{"compound": "CaPt₃B", "space_group": "P6̄m2, no. 187", "system": "Pt_{B}⁰ defect, 30-atom supercell, referenced to the pure elements", "method": "DFT-r2SCAN", "ΔE_f [eV]": 2.2}
{"compound": "Ca₃Ga₂O₆", "space_group": "I4/mmm, no. 139", "system": "(101) facet, 3.7 Å slab", "method": "DFT (LDA)", "theoretical electronic band gap [eV]": 2.2}
{"compound": "WMo₄Ni", "space_group": "P1̄, no. 2", "method": "HISS", "theoretical electronic band gap [eV]": 0.0}
{"compound": "wurtzite cadmium(II) selenide", "space_group": "P6₃mc, no. 186", "system": "Ti_{Cd} defect, 25% Ti doping", "method": "rSCAN", "total magnetization of the cell [μB]": 1.98, "largest on-site spin moment [μB]": 1.407}